Computed values

When Yb3TaO6 (space group C2/m) is calculated with r²SCAN, the EFG tensor eigenvalue V_zz for Ta is -6.49 ×10²¹ V/m², the asymmetry parameter of the electric field gradient at Ta is 0.14, the magnitude of the Ta quadrupole coupling constant is 497 MHz and the highest Ta NQR frequency is 106 MHz.